Calculated properties

Calculations on CaPt₂Ge₂ (No. 129) (r2SCAN structure) with PBEsol yield a specific Sharvin conductance, (001) plane of 0.182 ×10¹⁵ S/m², a specific Sharvin conductance, (100) plane of 0.696 ×10¹⁵ S/m², a specific Sharvin conductance, (110) plane of 0.694 ×10¹⁵ S/m², a specific Sharvin conductance, (101) plane of 0.647 ×10¹⁵ S/m² and a specific Sharvin conductance, (111) plane of 0.666 ×10¹⁵ S/m². With RPBE, we obtain for L10 PtZn (remark: not checked against measurements) a specific Sharvin conductance, (001) plane of 0.829 ×10¹⁵ S/m², a specific Sharvin conductance, (100) plane of 0.644 ×10¹⁵ S/m², a specific Sharvin conductance, (110) plane of 0.590 ×10¹⁵ S/m², a specific Sharvin conductance, (101) plane of 0.695 ×10¹⁵ S/m², a specific Sharvin conductance, (111) plane of 0.655 ×10¹⁵ S/m² and a ballistic conductance per area, mean over all planes of 0.681 ×10¹⁵ S/m².